Bi2Cu2O2TeSe in P4mm / r²SCAN / NN Bi–O separation 2.32 Å / NN Cu–Se separation 2.48 Å / NN Cu–Te separation 2.67 Å
CoSn in P6/mmm, hexagonal / r²SCAN / NN Co–Sn separation 2.63 Å
SmH3 in P-3c1, trigonal / r²SCAN / smallest hydrogen–hydrogen separation d_min 2.18 Å / NN Sm–H separation 2.20 Å
Ta12WO33 in C2 / r²SCAN / NN W–O separation 1.77 Å / NN Ta–O separation 1.79 Å
Ca2Co3O8 in P-1, triclinic / r²SCAN+U / NN Co–O separation 1.79 Å / NN Ca–O separation 2.26 Å
Yb in Fm-3m, cubic / r²SCAN / smallest ytterbium–ytterbium separation d_min 3.68 Å
BiCrTeO6 in P-31c / r²SCAN+U / NN Te–O separation 1.93 Å / NN Cr–O separation 1.99 Å / NN Bi–O separation 2.38 Å
Tb2Co(SO4)2(TeO3)2 in P-1, triclinic / r²SCAN+U / NN S–O separation 1.47 Å / NN Te–O separation 1.88 Å / NN Co–O separation 2.06 Å / NN Tb–O separation 2.27 Å
ordered Mg0.2Cd0.8Te in I-4m2, tetragonal / r²SCAN+rVV10 / NN Mg–Te separation 2.79 Å / NN Cd–Te separation 2.82 Å
CdIn2SiAs4 in I-42m, tetragonal / r²SCAN+rVV10 / NN Si–As separation 2.36 Å / NN In–As separation 2.63 Å / NN Cd–As separation 2.66 Å
KPb2(CO3)2F in P63/mmc, hexagonal / r²SCAN+rVV10 / NN C–O separation 1.29 Å / NN Pb–F separation 2.33 Å / NN K–O separation 2.66 Å
WO2F in C2/c, monoclinic / r²SCAN+U / NN W–O separation 1.84 Å / NN W–F separation 2.03 Å
Cu2Mg7O9 in P-1, triclinic / r²SCAN / NN Cu–O separation 1.99 Å / NN Mg–O separation 2.04 Å
MgIrO4 in P21/c / r²SCAN / NN Ir–O separation 1.87 Å / NN Mg–O separation 2.03 Å
MgB2O4 in C2/c, monoclinic / r²SCAN / NN B–O separation 1.44 Å / NN Mg–O separation 2.04 Å
Sr5(BO3)3Br in C2221 / r²SCAN / NN B–O separation 1.37 Å / NN Sr–O separation 2.38 Å / NN Sr–Br separation 2.97 Å
spinel CuZr2S4 / r²SCAN / NN Cu–S separation 2.28 Å / NN Zr–S separation 2.59 Å
thortveitite-type Cd2As2O7 in C2/m, monoclinic / r²SCAN / NN As–O separation 1.67 Å / NN Cd–O separation 2.24 Å
B2 PdCu in Pm-3m, cubic / r²SCAN / NN Pd–Cu separation 2.58 Å
Cu3B7O13Cl in F-43c, cubic / r²SCAN / NN B–O separation 1.42 Å / NN Cu–O separation 1.99 Å / NN Cu–Cl separation 2.98 Å
YNb3S6 in P63/mcm / r²SCAN / NN Nb–S separation 2.49 Å / NN Y–S separation 2.71 Å
LiLa2FeO6 in R-3, rhombohedral / r²SCAN+U / NN Fe–O separation 1.85 Å / NN Li–O separation 2.02 Å / NN La–O separation 2.46 Å
CsLuCdTe3 in Cmcm, orthorhombic / r²SCAN+rVV10 / NN Cd–Te separation 2.78 Å / NN Lu–Te separation 3.06 Å / NN Cs–Te separation 3.82 Å
Ni3S2 in Cmcm / r²SCAN / NN Ni–S separation 2.28 Å
VSF3 in P21/c, monoclinic / r²SCAN+U / NN V–F separation 1.80 Å / smallest sulfur–sulfur separation d_min 1.90 Å
PbF4 in I4/mmm, tetragonal / r²SCAN+rVV10 / NN Pb–F separation 1.97 Å
Ni2Te3O8 in C2/c / r²SCAN+U / NN Te–O separation 1.88 Å / NN Ni–O separation 2.01 Å
Rb2NiF4 in I4/mmm / r²SCAN+U / NN Ni–F separation 2.00 Å / NN Rb–F separation 2.84 Å
Ga5P3Se2S in Pmm2 / r²SCAN / NN Ga–S separation 2.22 Å / NN Ga–P separation 2.35 Å / NN Ga–Se separation 2.42 Å
Ag2Pd(SO4)2 in P-1 / r²SCAN / NN S–O separation 1.46 Å / NN Pd–O separation 2.03 Å / NN Ag–O separation 2.42 Å
Cs3PtH5 in P4/mbm, tetragonal / r²SCAN / NN Pt–H separation 1.65 Å / NN Cs–H separation 2.98 Å
ZrPdAs in P-62m, hexagonal / r²SCAN / NN Pd–As separation 2.52 Å / NN Zr–As separation 2.73 Å